First-principles data

[DFT-HSE06] Cs2TlCuF6 [Fm-3m, No. 225]: calculated least direct gap = 2.33 eV, density = 5.59 g/cm³